Computed values

| Crystal | Space group | System | Theory | Result |
|---|---|---|---|---|
| ordered Hg₀.₅Zn₀.₅S | P4̄m2 | Al_{Zn} defect | r2SCAN with HSE06 band edges | transition level above valence band (+1/0) 1.53 eV; transition level below conduction band (+1/0) 0.01 eV |
| Fe₃Ir₈ | C2/m | (010) facet, terminated by Fe₃Ir₈ over Fe₃Ir₈ | DFT-r2SCAN | tensile surface stress averaged over directions 2.1 N/m |
| c-Hf₃N₄ | - | C_{N} defect, in equilibrium with the phases into which the crystal would decompose | r2SCAN with HSE06 band edges | formation energy with Fermi level at valence band top (charge +1) 3.66 eV; formation energy with Fermi level at valence band top (charge 0) 4.77 eV; formation energy with Fermi level at valence band top (charge -1) 4.80 eV |
| Cd4ZnTe5 | R3m | In on Cd's site, site 3a at 0 0 0.2, in the growth that favours it most | r2SCAN+rVV10 with HSE06 band edges | formation energy with Fermi level in mid gap 0.02 eV |